Calculated properties

Nb2 Si2 Ta1 [P4/mbm, no. 127] (+1.6% biaxial strain in the (110) plane) was studied in MACE-MPA-0 (machine-learned potential), where its strain energy equals 9.593 meV atom⁻¹ and its average in-plane normal stress (+ tensile, − compressive) equals 5.953 GPa.